| crystal | case | functional | Bader atomic charge of the Ru atom taking part in the reaction, at the transition state [e] | Bader atomic charge of the C atom taking part in the reaction, at the transition state [e] | Bader atomic charge of the H atom taking part in the reaction, at the transition state [e] |
|---|---|---|---|---|---|
| bare Ru(0001) slab | reaction CoCp(CO)2 → C7H4CoO2* + H* (by C-H scission; CoCp(CO)2 = dicarbonyl(cyclopentadienyl)cobalt), cell footprint 1.01 nm² | r2SCAN+rVV10 | 0.07 | -0.23 | 0.00 |